DD-r²SCAN run on hexagonal gallium(III) nitride, Li–Sc complex (LiGa–ScGa), net spin 1 μB at charge -1 and 0 μB at charge -2 (remark: such barriers missed their lab check, and real ones can be far lower) finished: classical electron trapping barrier from configuration-coordinate potential energy curves, defect charge -1 before capture = 0.65 eV, Marcus activation energy for electron capture by the defect in charge state -1 = 0.84 eV, Marcus barrier for valence-band hole capture by the -2 charge state = 0.17 eV
rev-vdW-DF2 run on Ni(dmap)2 adsorbed on Ni/Si-terminated NiSi(111) precovered with 1.3 dmap per nm², 1.54 nm² cell, dmap: 1-dimethylamino-2-propoxide finished: net QTAIM charge on the adsorbate = -1.68 e, work function shift upon adsorption = 0.13 eV, highest-frequency harmonic mode of the adsorbate = 3080 1/cm
r²SCAN run on fluorinated rutile SnO2(110), with 4.7 terminal F and 4.7 bridging F per nm², recoil ejection of F from the surface, kick along the outward normal to the F atom, which has 1 F-Sn bond to the surface and is outermost, 1.29 nm² cell at 0 K finished: interatomic distance in the F–Sn bond to the surface before momentum transfer = 1.91 Å, Bader charge on the kicked F atom before the kick = -0.69 e, avg. Bader charge (bonded Sn neighbors, pre-kick) = 2.60 e
r²SCAN+rVV10 run on OH-terminated α-cristobalite SiO₂(101) with 4.9 single Si-OH groups per nm², gain peak (mostly the symmetric C-H stretch of CH3 bonded to N) in the infrared difference spectrum (after less before, reacting groups only, field normal to the surface, 20 cm-1 line width) of the step O-H* + Mo(NMe2)4 → O-Mo(NMe2)3* + HNMe2, 1.6 nm² cell (remark: not checked against measurements; the product may have lower forms) finished: IR intensity gain per cell, expressed as a single line of equal peak height = 240 km/mol
HSE06 on r²SCAN geometries run on α-Ga2O3 (R-3c) with Zr on 3.12% of the Ga sites (1.3×10²¹ cm⁻³), periodic array of neutral dopants, at the undoped r2SCAN lattice, no spin-orbit coupling (remark: not checked against measurements) finished: rms electron–impurity matrix element times supercell volume at momentum transfer 0.70 Å⁻¹, 1.31 eV from the band edge = 41 eV Å³
r²SCAN run on W on Ga's site with added H near the interface of amorphous Al2O3 on β-Ga2O3(-201), 7.0 Å into the β-Ga2O3 from interface 1 (remark: one site in one model; shallow levels aren't counted; the passivant doesn't stay bonded at the defect; its depth differs with its charge) finished: lowest-formation-energy charge state, E_F at VBM of β-Ga₂O₃ = 4 e, stable charge state at E_F = CBM of β-Ga₂O₃ = 1 e
RPBE run on V (Im-3m), in tension along [111], other stresses relaxed (remark: not checked against measurements; in r2SCAN an instability sets in before the peak) finished: critical engineering strain ε_c at peak tensile stress = 37.5 %
LAK on r²SCAN geometries run on amorphous In-Ga-Zn oxide (In:Ga:Zn = 5:1:6), Ga atom (bonded to 4 O at 1.84 to 1.85 Å), defect-free, quenched sample 7 (remark: such values missed their lab check; a learned potential made the glass) finished: C_Q(⁷¹Ga) = 13.7 MHz
HSE06 run on V_O near the orthorhombic HfO₂(100)/amorphous Al₂O₃ interface, 1.9 Å into the amorphous Al2O3 from interface 2, at a site bonded to 3 Al (remark: one site in one model) finished: net spin polarization N↑ − N↓ in charge state +1 = 1 Bohr magnetons, shortest Al–Al internuclear distance across the vacancy with defect charge q = +1 = 2.92 Å, maximum on-site spin moment from Hirshfeld partitioning, on Al, charge state +1 = 0.38 Bohr magnetons
harmonic transition-state theory on optB88-vdW//rev-vdW-DF2 run on SiI₄_ads → SiI₃_ads + I_ads on silicon-terminated Mo₅Si₃(110) (remark: the same calculation in rev-vdW-DF2 missed its lab check on barriers; the barrier may be too low, as DFT didn't follow the whole path; it probably has a faster way to split) finished: log10(k_f/s⁻¹) at 200 °C = 9.7, log10(k_f/s⁻¹) at 300 °C = 10.2, log10(k_f/s⁻¹) at 400 °C = 10.6, log10 of the reverse rate constant in s⁻¹ at 300 °C, per site at unit coverages = 5.2, log10 of the reactive uptake coefficient per gas-surface collision at T = 300 °C = 0.0
PBEsol ΔSCF on r²SCAN+rVV10 geometries run on bare (101̄0) face of AlN, surface N atom (bonded to 2 Al, and to C of the adsorbate; 0.1 Å above the adsorbate-free surface's top heavy atom) beside intact adsorbed Mo(CO)6, coverage 1.08 per nm² (remark: its lab check passed, but had no case like this; a bond of the surface opens) finished: N 1s binding energy (referenced to the vacuum level of the adsorbate-free surface, calibrated to one measured line) = 401.74 eV, ΔE_B(N 1s) relative to the substrate line = 0.39 eV
r²SCAN+rVV10 run on amorphous InGaZnO4 with 6.9 OH per nm², band of the bend of OH bonded to Ga (one mode per cell) at the reacting site after the step O-Si(SiCl3)Cl2* + H2O → O-Si(SiCl3)Cl(OH)* + HCl (earlier: Si2Cl6 binds at O-H and loses Cl as HCl; SiCl3 = trichlorosilyl), 1.2 nm² cell (remark: not checked against measurements; one small patch, and a learned potential made the glass; the product may have lower forms) finished: IR intensity per cell from the dynamic dipole normal to the surface = 4.3 km/mol
HSE06 run on interstitial H near the interface of GeO2 on Ge(110), 0.9 Å into the amorphous GeO2 from interface 2, bonded to 1 O at charge +1, bonded to 1 O at charge -1 (remark: one site in one model; the H stays a proton, with its electrons on the stack's own atoms; this method missed its lab check) finished: Fermi-contact term A_iso for Ge-73, atom of highest spin density, q = 0 = -243.1 MHz
r²SCAN ΔSCF on r²SCAN+rVV10 geometries run on bare θ-TaN(0001), ending in Ta, surface Ta atom (bonded to 3 N, and to N of the adsorbate; 0.1 Å above the adsorbate-free surface's top heavy atom) beside reacted SiMe2(NMe2)2 (split into C4H12NSi (on Ta) and C2H6N (on Ta)), coverage 1.12 per nm² (remark: its lab check passed, but had no case like this; the surface is metastable, as it has a lower form; other products may be lower) finished: ΔE_B(Ta 4f7/2) relative to the substrate line = -0.79 eV, initial-state contribution to the Ta 4f7/2 core-level shift relative to the substrate peak = -0.41 eV, core-hole screening contribution to the Ta 4f7/2 BE shift relative to the substrate signal = -0.38 eV
HSE06 run on anatase (titania), Cr-on-Ti substitution (CrTi), charge 0, spin 1, about C2v symmetry, nucleus: O with 1 Cr at 1.89 Å and 2 Ti at 1.95 to 1.99 Å, 1.89 Å from the atom with the most spin, mean of 2 alike finished: smallest-magnitude principal value of the ¹⁷O hyperfine tensor = -2.16 MHz, intermediate-magnitude principal value of the ¹⁷O hyperfine tensor = 5.54 MHz, largest-magnitude principal value of the ¹⁷O hyperfine tensor = 10.1 MHz, core-polarization contribution to the ¹⁷O isotropic hyperfine coupling constant = -1.06 MHz
r²SCAN with semicore states run on non-crystalline In-Zn oxide of metal composition In:Zn = 1:1, O atom (bonded to 1 In and 2 Zn at 1.92 to 2.06 Å), defect-free, quenched sample 7 (remark: such values missed their lab check; a learned potential made the glass) finished: C_Q (e²qQ/h) of ¹⁷O = 3.50 MHz
unimolecular rate theory on r²SCAN-D4//PBE0-D3(BJ) run on gaseous Ni(PF3)4, 10 Pa in 100 Pa of N2 (remark: the same calculation in ωB97M-V missed its lab check on main-group rates) finished: log10 of an upper bound on the total one-step unimolecular decomposition rate in s⁻¹ at 100 °C = -4.4, log10 of an upper bound on the total one-step unimolecular decomposition rate in s⁻¹ at 200 °C = 0.8, log10 of an upper bound on the total one-step unimolecular decomposition rate in s⁻¹ at 300 °C = 4.1, lower-limit temperature for total one-step unimolecular decomposition at 0.01 s⁻¹ = 140 °C
HSE06 run on monoclinic zirconium dioxide (P2₁/c), Al–Hf complex (AlZr–HfZr), charge 0, spin 1/2, about C1 symmetry, nucleus: Al with 6 O at 1.85 to 2.11 Å, part of the defect, 2.11 Å from the atom with the most spin (remark: a lower, rearranged state exists; the isotropic part lacks core polarization) finished: smallest-magnitude principal value of the ²⁷Al hyperfine tensor = -13.2 MHz, ²⁷Al principal hyperfine constant A_ii (middle in magnitude) = -15.7 MHz, largest-magnitude principal component of A(²⁷Al) = -15.8 MHz
binary-encounter-Bethe (BEB) theory on G0W0 levels//ωB97X-D3(BJ) run on gaseous Mg(OH)(OEt), name: ethoxo(hydroxo)magnesium (remark: not checked against measurements) finished: electron impact energy at maximum σ_ion = 76 eV
RPBE on rescaled r²SCAN geometries run on hexagonal Ru (ruthenium metal) (P6₃/mmc), (0001) cleavage through a layer of substitutional Pt on Ru sites, 3.95 Pt per nm² or 1 per 4 primitive cells of the plane, neutral cell, cut between atomic planes 2.13 Å apart (remark: not checked against measurements) finished: change in rigid work of separation per Pt atom relative to the pure crystal = -0.84 eV, critical stress σ_c for rigid cleavage, estimated at the r²SCAN peak-stress opening = 32.7 GPa, relative change in peak traction compared with the pure crystal, estimated at the r2SCAN peak opening = -6.3 %
rev-vdW-DF2 run on single Au adatom on monolayer MoSe₂ (remark: the same calculation in r2SCAN+rVV10 missed its lab check on barriers) finished: hopping barrier along the easiest diffusion direction = 0.057 eV
r²SCAN+rVV10 on rescaled r²SCAN geometries run on trigonal Ta₂N (ditantalum nitride) (P3̄1m), B in an interstitial position (Bᵢ), another low site, B next to 6 Ta and 1 N, host N displaced off the lattice sites, 2.09 Å from the nearest ideal Ta site (remark: not checked against measurements; the lowest interstitial has a host atom off its site, which may take a high barrier to reach) finished: ΔE vs. r2SCAN ground-state site (B coordinated by 6 Ta, off-site host N), excl. ZPE = 0.07 eV
RPBE on r²SCAN geometries run on cubic Ta (tantalum metal) (Im3̄m), iridium impurity atoms dissolved (remark: the same calculation in r2SCAN missed its lab check on differences between solutes) finished: equilibrium E_a for diffusion via vacancies, from the ground-state site = 4.57 eV
HSE06 on r²SCAN geometries run on amorphous Ga2O3, Ga atom (bonded to 5 O; 3.82 Å from the defect) at interstitial H (charge -1; as H on metal; nearest metals Ga at 1.6 Å, Ga at 2.5 Å, Ga at 3.0 Å, Ga at 3.2 Å and Ga at 3.3 Å) (remark: such values missed their lab check; a learned potential made the glass; usually not the lowest form at this charge; includes a lasting rearrangement of the glass) finished: C_Q(⁷¹Ga) = 11.7 MHz